First-principles data

When Sc4Zr9S24 in C2/m is calculated with r²SCAN, the volume per atom is 23.7 Å^3/atom.
We ran the study of doping limits (r2SCAN, against HSE06's band edges) on (NH4)6Tl3Mg8RuF27 in P1 and found that its p-type doping limit relative to the valence band maximum is -1.20 eV and its upper limit of the Fermi level under n-type doping, measured down from the CBM is 4.18 eV.
We ran r²SCAN on rhombohedral Ba$_2$NdSbO$_6$ in R$\bar{3}$, rhombohedral (remark: 4f levels left out) and found that its calculated E$_g$ is 4.80 eV.
When monoclinic Ba$_3$BiO$_5$ in C2/m, monoclinic is calculated with r²SCAN, the ΔE$_f$ is -2.33 eV atom⁻¹.
When orthorhombic LiNb$_8$O$_{10}$ in Pmm2, orthorhombic is calculated with r²SCAN, the volume per atom is 11.8 Å^3/atom.
We ran r2SCAN+rVV10 on triclinic NaFe$_2$SbO$_4$(SO$_4$)$_2$ in P$\bar{1}$, triclinic and found that its B$_0$ is 46 GPa.
We ran r²SCAN on KTi6C4O4 in #11 and found that its shear modulus μ is 62 GPa and its modulus of elasticity is 159 GPa.
We ran r2SCAN+rVV10 on triclinic BaSi$_7$P$_{10}$ (0 1 1) in P1, triclinic (remark: may be polar) and found that its specific surface energy is 1.01 J m⁻².
We ran DD-RSH-CAM with spin-orbit coupling on cubic Ba$_2$CdSeO$_6$ in Fm$\bar{3}$m, cubic and found that its calculated E$_g$ is 2.79 eV.
We ran r2SCAN+rVV10 on monoclinic Cr$_2$Ge$_3$O$_{12}$ in P2$_1$/c, monoclinic and found that its volume per atom is 9.7 Å^3/atom.
We ran the study of doping limits (r2SCAN+rVV10, against HSE06's band edges) on trigonal La$_7$Ni$_4$Sb$_3$Te$_6$ in P31m, trigonal and found that its upper limit of the Fermi level under n-type doping, measured down from the CBM is -0.36 eV.
We ran r2SCAN+rVV10 on As4O6 in I-43m and found that its magnetic moment is 0.00 μ_B/atom.
When olivine-type MgMnGeO$_4$ is calculated with r2SCAN+U, the magnetic moment is 0.00 μ_B/atom.
When Wadsley–Roth Nb$_9$O$_{21}$(PO$_4$) in I$\bar{4}$, tetragonal is calculated with r²SCAN, the calculated minimum direct band gap is 2.87 eV and the calculated band gap with SOC is 2.70 eV.
We ran HSE on LiCd2Zn2AlS6 in P21 and found that its calculated minimum direct band gap is 3.38 eV.
We ran r²SCAN on a neutral gallium vacancy (VGa) in orthorhombic Mo$_2$GaB$_2$ in Cmmm, orthorhombic (under gallium-rich conditions) and found that its E$_{form}$ is 1.14 eV.
When orthorhombic Zn$_2$Be$_3$Te$_5$ (1 0 0) in Cmc2$_1$, orthorhombic is calculated with r²SCAN, the specific surface energy is 0.30 J m⁻².
When trigonal TiTaAuN (0001) in P$\bar{3}$m1, trigonal is calculated with r²SCAN (remark: on (0001), next to Au), the r2SCAN E$_{act}$ for surface dissociation of H$_2$O (gas-phase initial state) is 1.32 eV, the dissociation barrier of adsorbed H$_2$O (r2SCAN) is 1.60 eV and the transition-state energy E$_{TS}$ for dissociative adsorption of H$_2$O (r²SCAN) is 1.32 eV.
We ran learned potential, on a structure that it relaxed and DFT didn't on the (0001) surface of HgPt4Te3 in P-3m1 and found that its ΔE_H* (MLFF energy and relaxation, not DFT-relaxed) is 0.47 eV.
We ran r²SCAN on trigonal AgZr$_6$P$_3$S$_6$ in P$\bar{3}$1m, trigonal and found that its volume per atom is 21.2 Å^3/atom.
When hexagonal Sc$_2$Co$_3$Ga (11$\bar{2}$2) in P6$_3$/mmc, hexagonal is calculated with r²SCAN, the specific surface energy is 1.97 J m⁻².
When hexagonal ZrNiSn (30$\bar{3}$2) in P$\bar{6}$2m, hexagonal (NSP calculation) is calculated with r²SCAN, the specific surface energy is 1.40 J m⁻².
When orthorhombic CaLuAlO$_4$ (1 2 1) in Pnma, orthorhombic is calculated with r²SCAN, the specific surface energy is 1.25 J m⁻².
We ran r²SCAN on Pd9Zn9Si2 in P21/c (element: Si) and found that its E$_{surf}$ for the lowest-energy termination of the most easily formed face is 0.44 J m⁻², its work function Φ for the most stable facet and termination is 4.09 eV and its plan-view Si share of the lowest-surface-energy plane is 88 %.